compound, space group, method, formation energy [eV/atom]
C2HfSe2Ti3, P3m1, PET-OMat-S (machine-learned potential), -1.10